Simulation summary

## HfSn2Se6 (space group R-3), sheet, 2 layers
r2SCAN results
electron affinity: 5.7 eV

## hexagonal Ti4GaC3 (space group P63/mmc, no. 194)
PBEsol results
density of states within about 0.4 eV of the Fermi level: 0.262 states/eV per atom

## trigonal CaIrSn (space group P31m, no. 157)
r2SCAN results
lattice constant a: 7.203 Å
lattice constant c: 4.284 Å

## tetragonal YCoRuGe2 (space group I-4m2, no. 119), arsenic substituting for germanium, with 25% arsenic
mBEEF results
density of states within about 0.4 eV of the Fermi level: 0.385 states/eV per atom

## tetragonal LaRhNiSi2 (100) (space group P4/nmm, no. 129), d_slab = 6.1 Å
TASK results
work function: 3.5 eV

## HfSnS4 (space group Imma)
r2SCAN results
mean electron mass: 0.24 electron masses

## B2 UAs (110), d_slab = 9.8 Å
HSEsol results
net moment: 1.4 μB per atom

## hexagonal Y10In3Te3 (space group P-62m, no. 189), bromine substituting for tellurium, on 1 of 6 sublattice sites
r2SCAN results
lattice constant a: 8.999 Å
lattice constant c: 6.429 Å
mean distance from the doped site to its 11 nearest neighbours: 3.397 Å
change in volume per atom: -0.204 %